Compound; Space group; Case; Theory; Theoretical band gap [eV]
Ga₂AlBAs₄; Pm, #6; at a pressure of 3 GPa; HSE06@PBE; 1.21